{"formula": "Sc2SnC MAX phase", "xc": "r2SCAN", "ΔHf [eV/atom]": -0.79}
{"formula": "Al1 B4 Nb1", "sg": "P6/mmm", "xc": "r2SCAN", "ΔHf [eV/atom]": -0.41}
{"formula": "Al2 K1 Rb1 Si2", "sg": "Pmma", "xc": "r2SCAN", "ΔHf [eV/atom]": -0.13}
{"formula": "Cu1 O4 Tc1", "sg": "I-4", "xc": "r²SCAN+rVV10", "ΔHf [eV/atom]": -1.24}